First-principles data

crystal & symmetry & case & theory & remark & result \\
\hline
InAu2SbBi2 & - & (11-20)-oriented film, thickness ≈ 9 Å, indices referred to the ordered cell, Sn substituted for the outermost In & DFT (PBEsol) & - & nearest-neighbor distance averaged over all atoms 2.814 Å; thickness between the outermost atoms 7.327 Å; minimum distance d_min from a substitution site to any atom in the rest of the slab 2.750 Å \\
Zr4RhCo & I422 & neutral interstitial boron atom (B_i), 24-site supercell & HSE06 hybrid DFT & - & electronic density of states near the Fermi level (within about 0.4 eV) 0.779 states/eV per atom \\
In2AlN3 & P63mc & germanium atom occupying an aluminum lattice site (Ge_Al), 1-in-8 replacement & HSE06 hybrid DFT & - & calculated maximum gap around the Fermi energy 1.146 eV; calculated E_gap (HOMO-LUMO) 0.000 eV \\
RuMn3S6 & R-3 & - & DFT (PBEsol) & not the ground state & electronic density of states near the Fermi level (within about 0.4 eV) 0.552 states/eV per atom; near-EF spin polarization -12.70 %; largest local magnetic moment (spin contribution) 2.308 μ_B \\